Computed values

Mg6Cd2Zn4Te9S3 (space group Pm, monoclinic) by DFT (r2SCAN) (remark: doubtful: it includes the strain energy of another functional's geometry) => Mg3CdZn2S6–Mg3CdZn2Te6 mixing energy (R3m endmembers as reference) 68.61 meV per atom